Calculated properties

1. carbon-depositing step COH* → OH* + C* on mixed cobalt/silicon-terminated CoSi2(110): r2SCAN+rVV10//rev-vdW-DF2 (remark: the same calculation in rev-vdW-DF2 missed its lab check; the surface itself rearranges) transition-state energy relative to the adsorbed reactant 1.29 eV
2. CH3C(C)NH2* dissociation to CH3C(C)NH* + H* at the (111) surface of rhodium: optB88-vdW//rev-vdW-DF2 (remark: the same calculation in rev-vdW-DF2 missed its lab check) transition-state energy relative to the adsorbed reactant 1.10 eV
3. reaction MoH(Cp)* → Mo(Cp)* + H* on Mo(321): optB88-vdW//rev-vdW-DF2 (remark: the same calculation in rev-vdW-DF2 missed its lab check) transition-state energy relative to the adsorbed reactant 0.18 eV
4. reaction Ru(CH3C(O)CHC(CH2)O)(acac)(CO)2* → Ru(acac)(CO)2* + CH3C(O)CHC(CH2)O* on Ru(10-11), acac: acetylacetonate: rev-vdW-DF2 (remark: this method missed its lab check; close to its periodic image, so may depend on the cell's size) transition-state energy relative to the adsorbed reactant 0.51 eV